* Al2O3 on (0001) 4H-SiC, Al atom (bonded to 4 O at 1.71 to 1.78 Å; 3.0 Å from the defect's centre; 5.8 Å into the amorphous Al2O3 from the interface at the Si face (0001) of 4H-SiC) at an O vacancy (charge +2; 2.9 Å into the amorphous Al2O3 from the interface at the Si face (0001) of 4H-SiC) in a stack: HSE06 ΔSCF (remark: atoms' shifts narrowly missed their lab check; one small model of the interface; includes a wider rearrangement of the stack; atoms move off their sites; the frozen core made Al's shifts 12% off in test molecules) core-level Al 2p binding-energy shift (relative to the mean line inside the amorphous Al2O3 without the defect) 0.20 eV